r2SCAN meta-GGA predicts that ScAgGeS3 (Pnma, #62) has an energy separation ΔE to the next valence band of 0.00 eV.
r2SCAN+rVV10 gives MnBi2Cs2S5 (Pnma, #62) a NN Mn–S separation of 2.41 angstrom, a NN Bi–S separation of 2.63 angstrom and a NN Cs–S separation of 3.41 angstrom.
HSE06 hybrid DFT predicts that SrPu3Br8 (R-3m) has a calculated energy band gap of 1.12 eV.
r2SCAN shifted to the HSE06 gap + spin-orbit coupling predicts that U3CeRb2O12 (R-3m, #166) has a n_⊥c (λ = 589 nm) of 2.03 and a refractive index n_c at 589 nm of 2.05.
r2SCAN+U predicts that Co6OF11 (Amm2, #38) has a hydrostatic pressure coefficient of the energy gap of -24.8 meV/GPa, a calculated volumetric deformation potential of the energy gap of 2.96 eV, a d ln μ/d ln V of the magnetic moment μ of 0.12 and a bulk modulus under hydrostatic loading of 119 GPa.
r2SCAN+rVV10 gives InRb3Se3 (C2/m, #12) an average Bader volume of Rb of 30.3 Å³, an average Bader volume of In of 21.1 Å³ and an average Bader volume of Se of 46.3 Å³.
r2SCAN meta-GGA predicts that Ti2CrIn (P4/mmm) has a number of electrons in occupied 5p states per In atom of 2.5 and an occupied In 5p band centre relative to E_F of -2.94 eV.
r2SCAN meta-GGA gives Ga2AgCa2 (C2/m, #12) an average Bader volume of Ca of 15.5 Å³, an average Bader volume of Ag of 27.2 Å³ and an average Bader volume of Ga of 30.1 Å³.
r2SCAN+rVV10 predicts that TiRb2SeS2 (Cmcm, #63) has an abs(C_Q) for Ti of 13.8 MHz, a highest Ti NQR frequency of 2.84 MHz, a V_zz(Se) of -0.26 ×10²¹ V/m², a selenium electric field gradient (EFG) asymmetry parameter of 0.42, a V_zz(S) of -1.94 ×10²¹ V/m² and a sulfur electric field gradient (EFG) asymmetry parameter of 0.85.
r2SCAN+rVV10 shifted to the HSE06 gap gives TaO2At (Cmcm, #63) a RI at 589 nm (along a) of 3.29, a n (E ∥ b, λ = 589 nm) of 2.44 and a refractive index n_c at 589 nm of 2.54.
r2SCAN meta-GGA predicts that ZrHg3 (Pm-3m) has a 400–700 nm absorption cross section per volume of a sphere in water in the small-particle limit of 15 μm²/μm³ and a 700–1350 nm absorption cross section per volume of a sphere in water in the small-particle limit of 5.0 μm²/μm³.
r2SCAN meta-GGA gives Ta2HfN4 (Cmcm, #63) a bare Drude plasma energy of 3.46 eV, a smallest eigenvalue of the unscreened plasma frequency tensor of 2.63 eV, a solar absorptivity of the opaque material of 58 %, a T_vis of a 10 nm film of 55 % and a mean ε2 over 800–2500 nm (interband only, no Drude term) of 15.
r2SCAN+rVV10 predicts that La4PSe3 (Cmmm, #65) has a 400–700 nm absorption cross section per volume of a sphere in water in the small-particle limit of 14 μm²/μm³ and a 700–1350 nm absorption cross section per volume of a sphere in water in the small-particle limit of 29 μm²/μm³.
r2SCAN meta-GGA predicts that Ir2MgCa2 (C2/c, #15) has a PDOS(E_F) of calcium 3d orbitals per eV per atom of Ca of 0.23 and a PDOS(E_F) of iridium 5d orbitals per eV per atom of Ir of 0.57.
r2SCAN meta-GGA predicts that Ba3La2C5O15F2 (C2/m, #12) has a B/G of 2.19, a speed of longitudinal sound waves of 4.99 km/s, a transverse sound velocity of 2.66 km/s, an average speed of sound of 2.97 km/s, a Debye temperature T_D of 372 K and a minimal lattice thermal conductivity (k_min) of 1.0 W/m-K.
r2SCAN meta-GGA predicts that Pu5Mn2S12 (C2/m, #12) has a magnetic moment of 1.58 μB/atom.
r2SCAN meta-GGA gives Cu4PdTi (F-43m, #216) a cell volume per atom of 12.7 Å³/atom.
r2SCAN shifted to the HSE06 gap gives TiCe2Ca3As6 (C2/m, #12) a RI (long-wavelength limit) of 4.00, an optical permittivity ε_opt of 16.0, a n at 589 nm of 3.11, an optical birefringence (λ → ∞) of 0.553, a Δn(589 nm) of 0.040 and a photon energy hν at the 1 per micron onset of direct absorption of 1.16 eV.
r2SCAN meta-GGA predicts that Al2Ir2NiCrZr2 (P-4m2, #115) has a 400–700 nm absorption cross section per volume of a sphere in water in the small-particle limit of 9.8 μm²/μm³ and a 700–1350 nm absorption cross section per volume of a sphere in water in the small-particle limit of 3.9 μm²/μm³.
r2SCAN meta-GGA predicts that In3Co2 (C2/m, #12) has a compression modulus of 86 GPa.
r2SCAN + spin-orbit coupling predicts that Ag3ScP2O8 (C2/m, #12) has a valence-band spin-splitting energy of 0.00 meV, a VB spin-splitting coefficient α of 0.00 eV Å, a conduction band spin-splitting energy of 0.00 meV and a CB spin-splitting coefficient α of 0.00 eV Å.
r2SCAN+U predicts that Eu2Cr2O7 (C2/m) has a ρλ along the worst axis of 99.0 ×10⁻¹⁶ Ω m² and a transport spin polarisation of 100 %.
r2SCAN meta-GGA predicts that YCeSeS (R3m, #160) has a ρλ along the worst axis of 33.6 ×10⁻¹⁶ Ω m² and a transport spin polarisation of -41 %.
r2SCAN meta-GGA predicts that Mn3Zr2Ge (P6_3/mmc, #194) has a PDOS(E_F) of zirconium 4d orbitals per eV per atom of Zr of 0.57, a PDOS(E_F) of manganese 3d orbitals per eV per atom of Mn of 0.45, a PDOS(E_F) of germanium 4s orbitals per eV per atom of Ge of 0.011 and a PDOS(E_F) of germanium 4p orbitals per eV per atom of Ge of 0.17.